Computed values

DFT-r2SCAN gives Rb$_{2}$Cm$_{3}$O$_{6}$ (C2/m) a sizes of spin moments (with spin-orbit coupling, Cm) of 5.95 μB and a net spin moment (with spin-orbit coupling) of 19.47 μB per formula unit.